Calculated properties

formula  space group  method  remark  calculated band-gap energy [eV]  observed
Nd3S2Br5  Pnma  r2SCAN+rVV10  4f levels left out  3.3  -
monoclinic Ir1 O6 Ra3  C2/m  DFT-HSE06  -  1.9  -
trigonal Ba3 Mo1 O9 Ta2  P-3m1  DFT-HSE06  -  0.0  -
Cu3Sc2(SeO3)6  P21/c  DFT-r2SCAN  -  1.4  -
C16H16N2O10Zn  P1  DFT-HSE06  -  4.0  -
monoclinic As1 N1 Sr2 Zn1  P21/m  DFT-HSE06  -  1.5  -
orthorhombic Bi2 Cr2 Ga2 O9  Pbam  DFT-HSE06  -  3.1  -
tetragonal ordered ZnSn0.5Si0.5As2  I-4  DFT-HSE06  -  1.4  -
tetragonal Cs1 Nb3 O10 Sr2  P4/mmm  DFT-HSE06  -  2.9  -
monoclinic Ag3 Br1 F5  C2/m  DFT-HSE06  -  0.6  -
trigonal As2 Cs3 O8 Sc1  P-3m1  DFT-r2SCAN  -  4.6  -
orthorhombic Ag1 Br4 Cs2 Cu1  Fddd  DFT-HSE06  -  3.5  -
monoclinic C5H14AsNO4  P21  DFT-HSE06  -  6.6  -
tetragonal Fe1 Mn1 O6 Sb1  P42nm  DFT-HSE06  -  3.0  -
rhombohedral Ag2 Ba1 Ca2 Sn2  R-3m  DFT-HSE06  -  0.0  -
orthorhombic Br3 Ge1 Rb1  Pna21  r2SCAN+rVV10  -  2.1  Br3 Ge1 Rb1 (perovskite): band gap 2.74 eV
orthorhombic Cu1 Sc1 Sn1 Te3  Cmcm  r2SCAN+rVV10  -  0.2  -
monoclinic I1 K2 O6 Rb3  C2/m  DFT-HSE06  -  3.5  -
orthorhombic Cs2 Po2 Pt1  Immm  DFT-HSE06  -  1.3  -
monoclinic C1 Na2 O3  C2/m  GW (G0W0 from r2SCAN)  -  8.0  -
trigonal Ca1 Sn2 Te3  P-3m1  DFT-HSE06  -  0.9  -
LiBaSmS3  Pnma  DFT-HSE06  4f levels left out  2.7  -
TlMoH2Br8  P-1  DFT-HSE06  -  0.6  -
Co2RuTa4Se12  C2/m  DFT-HSE06  -  0.0  -
rhombohedral La3 Rb4 S8 Tl1  R-3m  DFT-HSE06  -  1.2  -
MgPd15Bi4  P4/mmm  DFT-r2SCAN  -  0.0  -
rhombohedral Ce1 Li8 Se6  R-3  DFT-HSE06  -  2.1  -
tetragonal Al1 O4 Sb1  I41md  DFT-HSE06  -  3.5  -
hexagonal As3 Cd5 Cl1 O12  P63/m  DFT-HSE06  -  2.9  -
orthorhombic Cl3 F1 Mg1 Tl2  Immm  DFT-HSE06  -  3.2  -
tetragonal Br2 Cs1 F11  I4/mcm  DFT-r2SCAN  -  3.5  -
trigonal Ba3 Np1 O9 Ti2  P-3m1  DFT-HSE06  -  2.5  -